First-principles data

Q: What does DFT (LDA) give for WNbS3Te (P3m1) (remark: doubtful: it includes the strain energy of another functional's geometry)?
A: The formation energy is -0.89 eV/atom.